First-principles data

* Sn2GaTi6 (No. 157), neutral H_i, cell size N_atoms = 27: SCAN+rVV10 density of states within about 0.4 eV of the Fermi energy 0.784 states/eV per atom
* SnHg4Sr6Ge3 (No. 5): DFT-r2SCAN density of states within about 0.4 eV of the Fermi energy 0.534 states/eV per atom